{"formula": "amorphous InGaZnO₄ quenched at 3 K/ps", "case": "O atom (bonded to 1 In, 1 Ga and 1 Zn; 3.49 Å from the defect) at an O vacancy holding one H (charge -1; as H on metal; the missing O was bonded to 1 Ga and 2 Zn; nearest metals Ga at 1.8 Å, Zn at 2.0 Å, Zn at 2.7 Å, Ga at 3.0 Å and Ga at 3.3 Å)", "xc": "HSE06 on r2SCAN geometries", "remark": "such values missed their lab check; a learned potential made the glass; metals trap two of the electrons, and in HSE06 such forms are almost never as stable as charge +1; includes a lasting rearrangement of the glass", "¹⁷O quadrupolar coupling constant C_Q [MHz]": 4.55}